[r2SCAN+rVV10 with HSE06 band edges] RbSmS2(10-14) (R-3m) grown on SiO2(100) (I-42d) (remark: 4f levels left out): VBO (RbSmS2 relative to SiO2) = 2.68 eV, CBO (RbSmS2 relative to SiO2) = -2.06 eV
[r2SCAN+rVV10 with HSE06 band edges] BP(110) (F-43m) grown on Ca3AsN(100) (Pnma): VBO (BP relative to Ca3AsN) = -1.52 eV, CBO (BP relative to Ca3AsN) = -1.20 eV
[r2SCAN+rVV10 with HSE06 band edges] I-42d CuBS2(103) on F-43m InSb(100): VBO (CuBS2 relative to InSb) = -1.33 eV, CBO (CuBS2 relative to InSb) = 1.32 eV
[r2SCAN+rVV10 with HSE06 band edges] R-3m Sb2Te3(0001) on P21/c PrCuS2(001) (remark: 4f levels left out): VBO (Sb2Te3 relative to PrCuS2) = 0.768 eV, CBO (Sb2Te3 relative to PrCuS2) = -1.08 eV